Simulation summary

At the GGA-PBEsol level, ordered Mg<sub>0.4</sub>Cd<sub>0.6</sub>S (I-4m2) shows a shear modulus (Hill average) of 17.73 GPa, a Young's modulus (Hill average) of 48.43 GPa, an elastic constant C11 of 90.96 GPa, an elastic constant C12 of 37.94 GPa and an elastic constant C13 of 53.52 GPa.
At the HSE level, TiVRu<sub>2</sub>Si<sub>4</sub> (P4/mmm) shows a shear modulus (Hill average) of 22.74 GPa, a Young's modulus (Hill average) of 65.93 GPa, an elastic constant C11 of 288.7 GPa, an elastic constant C12 of 217.7 GPa, an elastic constant C13 of 148.6 GPa and an elastic constant C33 of 356.9 GPa.